Within RPBE, W grain-boundary diffusion in the (20-21)[1-210] symmetric tilt GB of HCP Ru (remark: the same calculation in r2SCAN missed its lab check) is found to have a total activation energy for diffusion along [1-210] of 2.95 eV, a total activation energy for diffusion along [10-1-4] of 4.10 eV, a change in diffusion activation energy from bulk to boundary (direction of lowest activation energy) of -1.96 eV and a ΔQ + E$_{seg}$ for the direction of lowest activation energy, with ΔQ = Q$_{gb}$ − Q$_{bulk}$ of -2.14 eV. CF$_2$ on clean Nb(110) (coverage 0.81 per nm², reacted: split into CF (on Nb) and F (on Nb), 1 C-F bond opened) was studied in vdW-DF2 (remark: the same calculation in r2SCAN+rVV10 missed its lab check; other products may be lower), where its ΔE$_{ads}$, reactive, from the gas phase (exothermic < 0) equals -5.14 eV. An O atom (bonded to 2 Si at 1.62 to 1.65 Å with an angle of 135°; 3.3 Å from the defect's centre; 1.1 Å into the amorphous SiO2 from the interface) at a Si vacancy (charge 0; 2.0 Å into the Si0.75Ge0.25 from the interface) in a stack of SiO$_2$ on strained Si$_{0.75}$Ge$_{0.25}$(001) lattice-matched in plane to Si was studied in PBEsol ΔSCF on HSE06 geometries (remark: atoms' shifts narrowly missed their lab check; one small model of the interface; the alloy is an ordered stand-in; atoms move off their sites), where its change in the same atom's O 1s binding energy on introducing the defect equals 0.39 eV, its initial-state contribution to the O 1s core-level shift relative to the same atom without the defect equals 0.06 eV and its final-state contribution to the O 1s core-level shift relative to the same atom without the defect equals 0.33 eV. Within rev-vdW-DF2, the band of the antisymmetric C-H stretch of CH3 bonded to C (2 modes per cell) at the reacting site after the step Si-H* + Hf(NEtMe)4 → Si-NEtMe* + HfH(NEtMe)3 on (2×1)-reconstructed Si(100) surface with each dimer atom capped by a single H (A$_{cell}$ = 1.2 nm²) (remark: not checked against measurements; the product may have lower forms) is found to have an I$_{IR}$ per cell (E ⊥ surface) of 10 km/mol.